compound	symmetry	functional	remark	formation energy from the elements [eV/atom]
rubidium tin antimonide (RbSnSb)	R3m	DFT (PBEsol)	-	-0.33
InAl3AsP3	Amm2	DFT (PBEsol)	-	-0.43
AlNaSbH	P6₃mc	DFT-LDA	doubtful: it includes the strain energy of another functional's geometry	-0.31
Zn₄Hg₄Se₃S₅	P1	DFT-LDA	-	-0.54
Ga₂In₃P₄Sb	R3m	HSE06 hybrid DFT	-	-0.28
γ-Sr₂GeSe₄	-	r2SCAN meta-GGA	-	-1.51
TiPdPt intermetallic	P6₃/mmc	RPA@r2SCAN	-	-0.79
In3GaAlAs5	Imm2	DFT (PBEsol)	-	-0.25